Crystal, Symmetry, Case, Functional, Remark, Result
rhombohedral ScAuTe2, "R-3m, rhombohedral", spin polarization neglected, r2SCAN+rVV10, -, D_calc 6.47 g cm⁻³; crystal binding energy relative to isolated atoms 4.03 eV per atom
rhombohedral Ca2InO4H3, "R3m, rhombohedral", -, r2SCAN meta-GGA, -, magnetic moment 0.00 μB/atom
monoclinic ZnSb2, "P21/c, monoclinic", -, r2SCAN+rVV10, -, ΔHf -0.06 eV per atom
rhombohedral AlGaSb2, "R3m, rhombohedral", "carriers: electrons, level: amset-hse06, length: 16, thickness: 5, oxide: 1, gates: 2, supply: 0.7, off: -8", HSE06 hybrid DFT, with a gap too narrow to bar tunnelling, SS (nFET) 67 mV per decade; NMOS DIBL 47 mV/V